Computed values

[MACE-MPA-0 (machine-learned potential)] SnSi3 (P-4m2, tetragonal), neutral Si antisite on the Sn site, Si-rich environment, 32 atoms per supercell: formation energy = 0.21 eV
[DFT-PBEsol] ZnCdO2 (11-20) surface (P3m1, trigonal), 16.8 Å thick: mean NN distance = 1.994 Å, slab thickness d between the centres of the outermost atoms = 15.66 Å, shortest interatomic distance = 1.862 Å
[vdW-DF-cx] Hf4Se3Te5 (P3m1, trigonal), substitutional I on the Te site (site 1 of 5), 1/15 substitution: DOS within ~0.4 eV of E_F = 0.271 states/eV per atom
[optB88-vdW] GaAl5N6 (P31m, trigonal), substitutional Zn on the Al site (site 2 of 2), dopant: Zn, 6.67%: total magnetic moment per cell = 0.927 μB, largest on-site spin moment = 0.120 μB
[SevenNet-l3i5 (machine-learned potential)] NiCoSi4 (R-3m), (11-20) surface, 3.8 Å film: surface energy σ = 1.51 J/m^2
[r²SCAN+D3(BJ)-ATM] InScN2 (P3m1, trigonal): effective mass of electrons = 0.22 m_0
[Stillinger-Weber (force field)] Zn3SeTe2 (P3m1, trigonal): bulk elastic modulus = 69 GPa
[DFT-r2SCAN] beta′-AgZn (Pm-3m, cubic), neutral vacancy on the Ag sublattice, periodic cell with 32 atoms: DOS within ~0.4 eV of E_F = 0.254 states/eV per atom